hydrogen-terminated silicon (111) with one hydrogen atom on every surface atom, band of the umbrella of CH3 bonded to Si (3 modes per cell) at the reacting site after the step Si-H* + SiMe3(NMe2) → Si-SiMe3* + HNMe2, supercell cross-section 1.2 nm²; r²SCAN+rVV10 (remark: the product may have lower forms); harmonic vibrational frequency (intensity-weighted average): 1256 cm^-1; harmonic band position after H → D exchange: 993 cm^-1
a free-standing (001) film of 6 cation layers cut from tetragonal (P42/nmc) Hf0.5Zr0.5O2, indexed on a 3.6 × 3.6 × 5.2 Å cell, Hf and Zr in alternate planes, 2×1 cell, bare; r²SCAN+rVV10 (remark: not checked against measurements; it may have no barrier to the lower form; only metastable); surface formation energy (mean of both faces): 1.7 J m-2; ΔE vs. bulk monoclinic (P21/c): 548.3 meV per cation; excess energy over the most stable geometry identified for the same slab: 32 meV per cation; size of the vacuum-level shift from one face to the other: 0.00 eV
gaseous Al(C9H15N2)(Me)2 (C9H15N2 has SMILES CC(C)(C)NCc1ccc[n-]1), from the crystal with space group P21/c, 4 formula units per primitive cell; rev-vdW-DF2; dipole moment magnitude: 5.47 D; d_avg(Al–N): 1.985 angstrom; d_avg(Al–C): 1.972 angstrom
α-gallium(III) oxide, gallium-site silicon (SiGa), direction-averaged, defect charge +1, carrier-phonon scattering not included; PBEsol (partly with r²SCAN force constants) + T-matrix and Boltzmann transport (remark: the same calculation in r2SCAN missed its lab check on dopants that give free carriers; the defect's scattering is probably a little low); lattice thermal conductivity at 300 K for a defect concentration of 1 × 10¹⁷ cm⁻³: 15.3 W/mK; lattice thermal conductivity at 300 K for a defect concentration of 1 × 10¹⁸ cm⁻³: 15.2 W/mK; lattice thermal conductivity at 300 K for a defect concentration of 1 × 10¹⁹ cm⁻³: 15.2 W/mK; lattice thermal conductivity κ_L (300 K, 1e20 defects/cm³): 14.5 W/mK; lattice thermal conductivity at 300 K for a defect concentration of 1 × 10²¹ cm⁻³: 10.9 W/mK
GaN (P63mc), ordered alloy with Al on 1 of 2 Ga sites, wurtzite structure, neutral GaAlN2 cell of symmetry P3m1, Al fills whole (0001) planes, in shear on (10-10) along [-12-10], other stresses relaxed; GGA-PBEsol (remark: not checked against measurements; earlier instabilities weren't tested); ideal shear strength τ_max (first peak of true stress vs. strain): 18.3 GPa; engineering shear strain at peak shear stress: 24.5 %; Δτ_ideal/τ_ideal(pure host): -4.6 %
NH2* + O* -> NH* + OH* on Rh (111); harmonic transition-state theory on rev-vdW-DF2 (remark: this method missed its lab check on barriers); log10 of the forward rate constant in site⁻¹ s⁻¹ at 200 °C and unit coverages: 1.4; log10 of the forward rate constant in site⁻¹ s⁻¹ at 300 °C and unit coverages: 3.4; log10 of the forward rate constant in site⁻¹ s⁻¹ at 400 °C and unit coverages: 4.9; log10 of the reverse rate coefficient in s⁻¹ per surface site at 300 °C, for unit coverages of the reacting species: 2.9
clean monoclinic ZrO2(-111), ordered monolayer of the amine C18H39N (R-NH2 → RNH2*, R = octadecyl), grafting density 4.51 molecules/nm², 2 per simulation cell; rev-vdW-DF2 (remark: this kind of calculation missed its lab check; such tilts were far too large); average tilt of the tails away from the perpendicular to the surface: 40.5 degrees
a-SiO2/ML-MoS2, Si atom (bonded to 4 O at 1.61 to 1.64 Å; 1.9 Å into the amorphous SiO2 from the interface) in a stack; HSE06 ΔSCF on HSE06+D3(BJ) geometries (remark: atoms' shifts narrowly missed their lab check; one small model of the interface; the frozen core made Si's shifts 12% too large in test molecules); Si 2p XPS peak shift towards higher binding energy from the average position inside the amorphous SiO2: -0.39 eV